DFT results

| Compound | System | Method | Restoring force on the SiHCl group at t = 13.74 fs [eV/Å] | Restoring force on the SiHCl group at t = 26.93 fs [eV/Å] | Restoring force on the SiHCl group at t = 46.73 fs [eV/Å] | Restoring force on the SiHCl group at t = 86.33 fs [eV/Å] | Restoring force on the SiHCl group at t = 144.73 fs [eV/Å] | Restoring force on the SiHCl group at t = 197.07 fs [eV/Å] |
|---|---|---|---|---|---|---|---|---|
| (100) face of Si0.5Ge0.5, 2×1 reconstructed and covered with one hydrogen per dimer atom, after gaining 3.3 HCl units per square nanometer | recoil ejection of SiHCl from the surface, SiHCl launched as a whole with 5.953 eV along the outward normal, its Si having 2 bonds to surface Ge and lying 3.49 Å below the outermost atom, 1.22 nm² surface cell, T = 0 K, single trajectory | r2SCAN molecular dynamics | 3.30 | 3.98 | 3.49 | 0.22 | -0.23 | -0.08 |